First-principles data

Q: What does HSEsol give for RuPt2 (space group C2/m)?
A: The density of states within about 0.4 eV of the Fermi level is 0.831 states/eV per atom.

Q: What does DFT-LDA give for BaCsIO6Sr (space group R3)?
A: The theoretical band gap is 2.29 eV.

Q: What does hybrid DFT (HSE06) give for HfRu3Zr2 (space group P4/mmm) (-4.5% strain along [001], no Poisson relaxation)?
A: The theoretical band gap is 0.00 eV.

Q: What does TASK give for CdS (space group P42/mnm) ([110] axis strained uniaxially by -3.6%)?
A: The theoretical band gap is 2.75 eV.
In experiments on unstrained CdS (phase not stated), the band gap is 2.4 eV (bulk crystal).

Task: estimate the HSE12 result for Ge3Sn (space group R-3m) ([11-20] axis strained uniaxially by +2%).
Answer: theoretical band gap 0.00 eV

Task: estimate the optB86b-vdW+U result for CrInLi2O4 (space group C2/m).
Answer: theoretical band gap 2.78 eV

Q: What does DFT (r2SCAN) give for MnNbRu2 (space group P4/mmm)?
A: The density of states within about 0.2 eV of the Fermi level is 0.501 states/eV per atom, the mean Fermi velocity is 3.824 10⁵ m/s, the spin polarisation near the Fermi level is 59.90 % and the largest spin moment on one atom is 3.792 μB.

Task: estimate the DFT-LDA result for AgKMgTe2 (space group I-4m2).
Answer: theoretical smallest direct gap 1.503 eV

Q: What does DFT (PBEsol) give for Ag3Cu2InSn2 (space group Amm2) (cell parameters taken from Ag3AuCu2Sn2)?
A: The mean distance to the nearest neighbour is 2.719 Å and the mean distance from the In site to its 12 nearest neighbours is 2.925 Å.

Q: What does hybrid DFT (HSE06) give for CsMgNaSe2 (space group I-4m2)?
A: The theoretical smallest direct gap is 3.220 eV and the median energy of the optical transitions is 6.866 eV.

Task: estimate the vdW-DF-cx result for MgInAlO4 (space group R3m) (remark: doubtful: it includes the strain energy of another functional's geometry).
Answer: formation energy -2.57 eV per atom

Task: estimate the SevenNet-0 (machine-learned potential) result for SiY3Zn2 (space group P4/mmm).
Answer: bulk modulus 70 GPa